With PBEsol, we obtain for ordered Hf0.5Ti0.5Au in No. 99 (under 10 GPa) (remark: without LO-TO splitting) a top zone-centre optical mode of 278 1/cm.
With HSE06, we obtain for CaPtP in No. 109 a bulk modulus of 107 GPa.
In experiments on unstrained ZrTe2 (P-3m1), the density is 6.38 g/cm³. With r2SCAN+D3(BJ), we obtain for ZrTe2 in No. 166 (-1.2% uniaxial strain parallel to [11-20]) a c of 20.96 Å, a volumetric mass density of 6.044 g/cc, a mean nearest-neighbour distance of 2.898 Å, a shortest Te–neighbor distance in the first coordination shell of 2.898 Å, a maximum first-shell bond length around tellurium of 2.906 Å and an average transverse strain of 0.227 %.
Calculations on Ta6NiPt3 in No. 38 ((100) in-plane biaxial strain of +1.5%) with PBEsol yield a maximum first-shell bond length around platinum of 3.293 Å and a strain component in the direction normal to (100) of -1.254 %.
With r²SCAN, we obtain for scheelite-type BaWO4 in No. 88 (shear strain of +3.6% between the [110] and [001] directions) an E(ε) − E(0) of 1.938 meV atom⁻¹ and a σ_shear of 1.021 GPa.
Calculations on LaCoPoO6 in P312 with PBEsol yield an arithmetic mean of the Voigt and Reuss shear moduli of 52.97 GPa, a Young's modulus (Voigt–Reuss–Hill average) of 141.1 GPa, an elastic modulus C11 of 237.9 GPa, an elastic modulus C12 of 122.2 GPa and an elastic modulus C13 of 99.44 GPa.
With PBEsol, we obtain for NaBa2TlI6 in No. 146 a wavenumber of the lowest-lying optical phonon at the Brillouin zone centre (negative if imaginary) of 22.46 1/cm, a mean electronic dielectric constant ε_∞ of 3.777, an orientationally averaged refractive index in the long-wavelength limit of 1.944 and a n_e − n_o of -0.019.
Calculations on MgSbO2F in No. 11 (+2% uniaxial strain parallel to [001]) with r2SCANh yield a calculated minimum direct energy gap of 4.866 eV.
Calculations on CdHg2BeTe4 in I-4 with r²SCAN yield an E_form of -0.34 eV/atom.
With TPSSh, we obtain for ordered LaInTe0.5Se1.5 in No. 6 a calculated minimum direct energy gap of 0.887 eV.
With PET-OMat-S (machine-learned potential), we obtain for HfPd6In in P4/mmm a bulk modulus of 154 GPa.
With HSE06+D3(BJ), we obtain for Ge4AsP3Se4 in P1 an E_form of -0.11 eV/atom.
Calculations on ZnIr2S4 in No. 227 with r²SCAN yield an atomic volume of 17.8 Å³ per atom.
With vdW-DF-C09, we obtain for In3Al4As7 in R3m (remark: doubtful: it includes the strain energy of another functional's geometry) an E_form of -0.33 eV/atom.
Calculations on ordered Sr0.5Ca0.5PtGe3 in No. 38 with PBEsol yield a density of states within about 0.2 eV of the Fermi energy of 0.309 states/eV per atom, an arithmetic mean of the Voigt and Reuss shear moduli of 32.16 GPa, a Young's modulus (Voigt–Reuss–Hill average) of 86.34 GPa, a Poisson's ratio from the Hill-averaged bulk and shear moduli of 0.342, a longitudinal sound speed in the polycrystalline material of 4.107 km/s and a S-wave velocity of the polycrystalline material of 2.011 km/s.
With PBEsol+D3(BJ), we obtain for ordered BeS0.5Se0.5 in No. 115 (+0.8% uniaxial strain parallel to [110]) a calculated electronic band gap of 2.24 eV.